{"compound": "AlN(0001), with three F for every four top Al atoms", "system": "surface F atom (bonded to Al, and to In of the adsorbate; 0.1 Å below the adsorbate-free surface's top heavy atom; one of 2 alike) beside reacted InMe3 (split into C2H6In (on Al and F) and CH3 (on Al)), coverage 1.00 per nm²", "method": "HSE06 ΔSCF on r2SCAN+rVV10 geometries", "remark": "its lab check passed, but had no case like this; the slab has an unscreened polarization field; the slab's own field lowers the top's lines by roughly 0.55 eV against the substrate's; other products may be lower", "binding energy Eb of the fluorine 1s level with respect to the vacuum level of the surface without adsorbates (calibrated to one measured line) [eV]": 691.79}
{"compound": "fluorinated m-HfO2(-111) slab with 18.3 F atoms per nm² of surface", "system": "surface F atom (bonded to Hf; 0.5 Å below the adsorbate-free surface's top heavy atom) beside reacted AlHMe2 (split into CH3Al (on F) and CH4 (with no bond to the surface)), θ = 0.76 nm⁻²", "method": "HSE06 ΔSCF on r2SCAN+rVV10 geometries", "remark": "its lab check passed, but had no case like this; the surface is metastable, as it has a lower form; other products may be lower", "binding energy Eb of the fluorine 1s level with respect to the vacuum level of the surface without adsorbates (calibrated to one measured line) [eV]": 691.28}
{"compound": "hydroxylated (010) surface of β-Ga2O3 with OH densities of 5.8 nm⁻² (terminal) and 5.8 nm⁻² (bridging)", "system": "F atom (in C2F3O2; bonded to C; one of 3 alike) of the adsorbed product of the step OH* + CF3COOH → O2CCF3* + H2O, θ = 0.73 nm⁻²", "method": "r2SCAN ΔSCF on r2SCAN+rVV10 geometries", "remark": "its lab check passed, but had no case like this; the product may have lower forms", "binding energy Eb of the fluorine 1s level with respect to the vacuum level of the surface without adsorbates (calibrated to one measured line) [eV]": 693.35}
{"compound": "TiN(111) with a full NH adlayer extending the nitrogen sublattice", "system": "F atom (bonded to B; accepting an H bond from N; one of 3 alike) of intact adsorbed BF3, θ = 1.08 nm⁻²", "method": "r2SCAN ΔSCF on r2SCAN+rVV10 geometries", "remark": "its lab check passed, but had no case like this; an idealized termination", "binding energy of the F 1s photoemission line (zero at the Fermi level, calibrated using one measured line) [eV]": 685.76}
{"compound": "dimerized Si(100) (2×1) with a monolayer of Cl, one on each dimer atom", "system": "F atom (in F5Ta; bonded to Ta; F-Ta 1.87 Å; one of 3 alike) of reacted TaF5 (turned into ClF5Ta (with Cl from the slab, on Si)), θ = 0.85 nm⁻²", "method": "r2SCAN ΔSCF on r2SCAN+rVV10 geometries", "remark": "its lab check passed, but had no case like this; other products may be lower", "binding energy Eb of the fluorine 1s level with respect to the vacuum level of the surface without adsorbates (calibrated to one measured line) [eV]": 690.70}
{"compound": "bare rutile TiO2(110)", "system": "F atom (in F4Mo; bonded to Mo, and to Ti of the surface) of reacted MoF6 (split into F4MoO (with O from the slab, on O and Ti) and 2 × F (on Ti)), coverage 0.87 per nm²", "method": "r2SCAN ΔSCF on r2SCAN+rVV10 geometries", "remark": "its lab check passed, but had no case like this; other products may be lower", "binding energy Eb of the fluorine 1s level with respect to the vacuum level of the surface without adsorbates (calibrated to one measured line) [eV]": 690.43}
{"compound": "clean, distorted cubic TaN(100) surface", "system": "F atom (bonded to Ta of the surface; one of 2 alike) of reacted CF2 (split into C (on N and Ta) and 2 × F (on Ta)), θ = 0.65 nm⁻²", "method": "RPBE ΔSCF on r2SCAN+rVV10 geometries", "remark": "its lab check passed, but had no case like this; the thin slab distorts; the surface is metastable, as it has a lower form; the slab is probably too thin, so it may be 0.4 eV off; other products may be lower", "binding energy of the F 1s photoemission line (zero at the Fermi level, calibrated using one measured line) [eV]": 684.23}
{"compound": "amorphous Al2O3 on amorphous InGaZnO4", "system": "added F atom (bonded to 2 Al at 1.89 to 1.90 Å and 1 In at 2.40 Å; 0.7 Å into the amorphous Al2O3 from the interface) at an O vacancy with added 2 F (charge 0; 0.5 Å into the amorphous Al2O3 from the interface) in a stack", "method": "PBEsol ΔSCF on HSE06 geometries", "remark": "atoms' shifts narrowly missed their lab check; one small model of the interface; includes a wider rearrangement of the stack; atoms move off their sites", "core-level F 1s binding energy (on a scale that puts the mean O 1s line of the amorphous Al2O3 at 531 eV, calibrated to one measured line of each element) [eV]": 685.97}
{"compound": "bare InP(110)", "system": "F atom (in F5W; bonded to W; F-W 1.88 Å) of the adsorbed product of the step WF6 → WF5* + F*, coverage 0.68 per nm²", "method": "r2SCAN ΔSCF on r2SCAN+rVV10 geometries", "remark": "its lab check passed, but had no case like this; the product may have lower forms; less sure, as electrons probably drifted into a level that the hole pulls down", "binding energy Eb of the fluorine 1s level with respect to the vacuum level of the surface without adsorbates (calibrated to one measured line) [eV]": 689.24}
{"compound": "fluorinated ZnO(10-10) (wurtzite) with F at 11.9 per nm²", "system": "F atom (bonded to 2 Zn of the surface) of reacted MoF6 (split into F5MoO (with O from the slab, on Zn) and F (on Zn)), θ = 0.75 nm⁻²", "method": "PBEsol ΔSCF on r2SCAN+rVV10 geometries", "remark": "its lab check passed, but had no case like this; the surface is metastable, as it has a lower form; other products may be lower", "binding energy Eb of the fluorine 1s level with respect to the vacuum level of the surface without adsorbates (calibrated to one measured line) [eV]": 691.66}
{"compound": "clean CoSi2(111) surface with Si–Co–Si trilayer termination", "system": "F atom (bonded to Mo, and to Si of the surface; one of 3 alike) of intact adsorbed MoF6, θ = 0.91 nm⁻²", "method": "RPBE ΔSCF on r2SCAN+rVV10 geometries", "remark": "its lab check passed, but had no case like this; partly dissociated, with a bond stretched by over 18%; at best metastable, as a reacted form is lower", "binding energy of the F 1s photoemission line (zero at the Fermi level, calibrated using one measured line) [eV]": 685.62}
{"compound": "bare Cu(111)", "system": "F atom (bonded to Ga, and to Cu of the surface; one of 2 alike) of intact adsorbed GaF3, coverage 1.14 per nm²", "method": "PBEsol ΔSCF on r2SCAN+rVV10 geometries", "remark": "its lab check passed, but had no case like this", "binding energy of the F 1s photoemission line (zero at the Fermi level, calibrated using one measured line) [eV]": 683.30}
{"compound": "clean Co(0001) surface", "system": "F atom (bonded to W, and to 2 Co of the surface) of intact adsorbed WF6, θ = 1.19 nm⁻²", "method": "RPBE ΔSCF on r2SCAN+rVV10 geometries", "remark": "its lab check passed, but had no case like this; partly dissociated, with a bond stretched by over 18%", "binding energy of the F 1s photoemission line (zero at the Fermi level, calibrated using one measured line) [eV]": 683.64}
{"compound": "clean GaN(10-10) slab", "system": "F atom (bonded to Mo; F-Mo 1.82 Å; one of 2 alike) of intact adsorbed MoF6, θ = 1.01 nm⁻²", "method": "HSE06 ΔSCF on r2SCAN+rVV10 geometries", "remark": "its lab check passed, but had no case like this; less sure, as electrons probably drifted into a level that the hole pulls down", "binding energy Eb of the fluorine 1s level with respect to the vacuum level of the surface without adsorbates (calibrated to one measured line) [eV]": 690.04}
{"compound": "Si0.5Ge0.5(100)-(2×1):H with one H per dimer atom", "system": "F atom (in F5W; bonded to W; one of 5 alike) of the adsorbed product of the step Si-H* + WF6 → Si-WF5* + HF, θ = 0.82 nm⁻²", "method": "r2SCAN ΔSCF on r2SCAN+rVV10 geometries", "remark": "its lab check passed, but had no case like this; one random arrangement of the alloy; the product may have lower forms; less sure, as electrons probably drifted into a level that the hole pulls down", "binding energy Eb of the fluorine 1s level with respect to the vacuum level of the surface without adsorbates (calibrated to one measured line) [eV]": 689.71}
{"compound": "O-covered Ir(111) (0.25 ML, fcc sites, 2×2)", "system": "F atom (bonded to Ta; F-Ta 1.88 Å) of intact adsorbed TaF5, θ = 0.98 nm⁻²", "method": "PBEsol ΔSCF on r2SCAN+rVV10 geometries", "remark": "its lab check passed, but had no case like this; a bond of the surface opens", "binding energy of the F 1s photoemission line (zero at the Fermi level, calibrated using one measured line) [eV]": 683.58}